amorphous SiO2 with 4.1 OH per nm², reaction [C4H7O2]* + HfCl4 → Cl* + [C4H7O2]HfCl3 at a full inhibitor layer of butanoic acid (bound by nPrCOOH + OH* → C4H7O2* + H2O; 3.4 per nm²), 1.45 nm² cell
functional: r2SCAN+rVV10
remark: an unconfirmed saddle; one patch of a glass that a learned potential made; the slab has a lower form
Bader charge of the reacting Si atom at the transition state: 3.28 e
Bader charge of the reacting O atom at the transition state: -1.31 e
Bader charge of the reacting Hf atom at the transition state: 2.57 e
Bader charge of the reacting Cl atom at the transition state: -0.76 e